formula & symmetry & system & theory & remark & formation energy E_f [eV] \\
\hline
Ga3In2P3S3 & Pm & point defect V_Ga× (next to 4 P), 33-atom simulation cell, with respect to the elemental phases & DFT-PBEsol & doubtful & 4.22 \\
Zr4Zn2In5 & P2/m & neutral Zn interstitial, 33-atom cell, from the pure elements & DFT-HSE06 & doubtful: it includes the strain energy of another functional's geometry & 0.92 \\